Calculated properties

Formula & Space group & Functional & Result \\
\hline
monoclinic strontium copper iridium oxide SrCuIrO$_6$ & C2, no. 5 & r2SCAN and HSE06 & maximum TSM electromechanical coupling k² 3.5 %; maximum effective transverse piezoelectric coefficient e$_{31}$,f 0.60 C/m2; maximum thin-film energy harvesting figure of merit 3.0 GPa \\
HgCd2S3 & Cmc21 & r2SCAN+rVV10 and r2SCAN & maximum TSM electromechanical coupling k² 7.3 %; maximum effective transverse piezoelectric coefficient e$_{31}$,f 0.63 C/m2; maximum thin-film energy harvesting figure of merit 3.5 GPa \\
triclinic vanadium oxydifluoride (VOF$_2$) & P1, no. 1 & r2SCAN+U and HSE06 & maximum TSM electromechanical coupling k² 7.0 %; maximum effective transverse piezoelectric coefficient e$_{31}$,f 0.40 C/m2; maximum thin-film energy harvesting figure of merit 1.8 GPa \\
monoclinic silver zinc gallium sulfide AgZnGaS$_3$ & Cm, no. 8 & r2SCAN meta-GGA & maximum TSM electromechanical coupling k² 2.0 %; maximum effective transverse piezoelectric coefficient e$_{31}$,f 0.28 C/m2; maximum thin-film energy harvesting figure of merit 0.9 GPa \\
Cu2CdSiS4 & Pmn21 & r2SCAN meta-GGA & maximum TSM electromechanical coupling k² 1.7 %; maximum effective transverse piezoelectric coefficient e$_{31}$,f 0.33 C/m2; maximum thin-film energy harvesting figure of merit 1.3 GPa \\
Ga3AlSb4 & P-43m & r2SCAN+rVV10 and r2SCAN & maximum TSM electromechanical coupling k² 0.6 %; maximum effective transverse piezoelectric coefficient e$_{31}$,f 0.18 C/m2; maximum thin-film energy harvesting figure of merit 0.3 GPa \\
trigonal MgMnTeO$_6$ & P312, no. 149 & r2SCAN+U and HSE06 & maximum TSM electromechanical coupling k² 0.5 %; maximum effective transverse piezoelectric coefficient e$_{31}$,f 0.33 C/m2; maximum thin-film energy harvesting figure of merit 0.99 GPa \\
tetragonal Hg$_2$Cd$_3$SeS$_4$ & I-4m2, no. 119 & r2SCAN+rVV10 and r2SCAN & maximum TSM electromechanical coupling k² 5.2 %; maximum effective transverse piezoelectric coefficient e$_{31}$,f 0.44 C/m2; maximum thin-film energy harvesting figure of merit 1.5 GPa \\
LaYZn₂As₂O₂ & P4mm, #99 & r2SCAN meta-GGA & maximum TSM electromechanical coupling k² 19.1 %; maximum effective transverse piezoelectric coefficient e$_{31}$,f 1.37 C/m2; maximum thin-film energy harvesting figure of merit 7.7 GPa \\
rhombohedral zinc scandium gallium oxide ZnScGaO$_4$ & R3m, no. 160 & r2SCAN meta-GGA & maximum TSM electromechanical coupling k² 1.6 %; maximum effective transverse piezoelectric coefficient e$_{31}$,f 0.47 C/m2; maximum thin-film energy harvesting figure of merit 1.8 GPa \\
cubic yttrium copper antimonide Y$_3$Cu$_3$Sb$_4$ & I-43d, no. 220 & r2SCAN meta-GGA & maximum TSM electromechanical coupling k² 3.7 %; maximum effective transverse piezoelectric coefficient e$_{31}$,f 0.80 C/m2; maximum thin-film energy harvesting figure of merit 2.3 GPa \\
AuGeAs & C2 & r2SCAN meta-GGA & maximum TSM electromechanical coupling k² 0.6 %; maximum effective transverse piezoelectric coefficient e$_{31}$,f 0.34 C/m2; maximum thin-film energy harvesting figure of merit 0.41 GPa \\
cubic cadmium zinc telluride Cd$_7$ZnTe$_8$ & F-43m, no. 216 & r2SCAN+rVV10 and r2SCAN & maximum TSM electromechanical coupling k² 0.3 %; maximum effective transverse piezoelectric coefficient e$_{31}$,f 0.08 C/m2; maximum thin-film energy harvesting figure of merit 0.1 GPa \\
orthorhombic Ba$_2$MgSbAs & Cmc2$_1$, no. 36 & r2SCAN+rVV10 and r2SCAN & maximum TSM electromechanical coupling k² 18.0 %; maximum effective transverse piezoelectric coefficient e$_{31}$,f 1.01 C/m2; maximum thin-film energy harvesting figure of merit 6.6 GPa \\
hexagonal dysprosium beryllium chromium sulfide Dy$_3$BeCrS$_7$ & P6$_3$, no. 173 & r2SCAN and HSE06 & maximum TSM electromechanical coupling k² 1.9 %; maximum effective transverse piezoelectric coefficient e$_{31}$,f 0.52 C/m2; maximum thin-film energy harvesting figure of merit 2.0 GPa \\
rhombohedral aluminum nitride (AlN) & R3m, no. 160 & r2SCAN meta-GGA & maximum TSM electromechanical coupling k² 2.6 %; maximum effective transverse piezoelectric coefficient e$_{31}$,f 0.58 C/m2; maximum thin-film energy harvesting figure of merit 4.8 GPa \\
N-melilite (Y$_2$Si$_3$O$_3$N$_4$) & - & r2SCAN meta-GGA & maximum TSM electromechanical coupling k² 1.5 %; maximum effective transverse piezoelectric coefficient e$_{31}$,f 0.45 C/m2; maximum thin-film energy harvesting figure of merit 1.7 GPa \\
monoclinic Zn$_2$Si$_2$SbAs$_3$ & C2, no. 5 & r2SCAN meta-GGA & maximum TSM electromechanical coupling k² 0.2 %; maximum effective transverse piezoelectric coefficient e$_{31}$,f 0.17 C/m2; maximum thin-film energy harvesting figure of merit 0.2 GPa \\
Ag3BiS3 & R3c & r2SCAN meta-GGA & maximum TSM electromechanical coupling k² 11.8 %; maximum effective transverse piezoelectric coefficient e$_{31}$,f 0.55 C/m2 \\
tetragonal silver gallium aluminum oxide Ag$_2$GaAlO$_4$ & I-4, no. 82 & r2SCAN meta-GGA & maximum TSM electromechanical coupling k² 11.9 %; maximum effective transverse piezoelectric coefficient e$_{31}$,f 0.63 C/m2; maximum thin-film energy harvesting figure of merit 4.3 GPa \\
trigonal zinc sulphide (ZnS) & P3m1, no. 156 & r2SCAN meta-GGA & maximum TSM electromechanical coupling k² 0.4 %; maximum effective transverse piezoelectric coefficient e$_{31}$,f 0.15 C/m2; maximum thin-film energy harvesting figure of merit 0.3 GPa \\
Ag2ScAlTe4 & I-4 & r2SCAN+rVV10 and r2SCAN & maximum TSM electromechanical coupling k² 0.6 %; maximum effective transverse piezoelectric coefficient e$_{31}$,f 0.13 C/m2; maximum thin-film energy harvesting figure of merit 0.18 GPa \\
monoclinic Mg$_2$Si$_2$AsP$_3$ & C2, no. 5 & r2SCAN meta-GGA & maximum TSM electromechanical coupling k² 1.2 %; maximum effective transverse piezoelectric coefficient e$_{31}$,f 0.28 C/m2; maximum thin-film energy harvesting figure of merit 0.9 GPa \\
MgBeSn2P4 & I-4 & r2SCAN meta-GGA & maximum TSM electromechanical coupling k² 0.0 %; maximum effective transverse piezoelectric coefficient e$_{31}$,f 0.05 C/m2; maximum thin-film energy harvesting figure of merit 0 GPa \\